Task: estimate the B2GP-PLYP-D3(BJ)//ωB97X-D3(BJ) result for gas-phase negative ion formation via e⁻ + SiOF$_{2}$ → SiOF⁻ + F (remark: not checked against measurements).
Answer: 0 K thermochemical limit for the reaction 3.27 eV